Calculated properties

r2SCAN+rVV10 predicts that MoTe4Br (No. 2) has a formation energy of -0.34 eV/atom.